{"formula": "amorphous InGaZnO4 quenched at 270 K/ps", "case": "Zn atom (bonded to 4 O; 2.82 Å from the defect) at an O vacancy (charge +2; the missing O was bonded to 1 In, 1 Ga and 1 Zn; nearest metals In at 2.6 Å, Zn at 2.7 Å, Zn at 2.8 Å, Ga at 2.9 Å and In at 3.1 Å)", "xc": "DFT-r2SCAN", "remark": "not checked against measurements; a learned potential made the glass; includes a lasting rearrangement of the glass; without the cell's charged background, about 0.2 eV higher per unit of positive charge; with the core hole its sign may differ", "initial-state Zn 1s core-level binding energy shift relative to the Zn average in the defect-free film [eV]": 0.09, "initial-state contribution to the Zn 1s binding energy shift, referenced to the same atom with no defect present [eV]": 0.08}